Simulation summary

KIn2Ga2 (I4/mmm), (100) surface, 4.6 Å film
functional: PET-OMAD-S (machine-learned potential)
E$_{surf}$: 0.5 J/m²

HfZrTiN$_{3}$ (hafnium zirconium titanium nitride) (Imm2), (010)-oriented surface, film thickness 6.7 Å
functional: PET-MAD-S 1.6 (machine-learned potential)
E$_{surf}$: 1.4 J/m²